DFT results

At the HSEsol level, a (001) film of FeS2 (about 8 Å thick) shows a CBM depth below vacuum of 3.80 eV.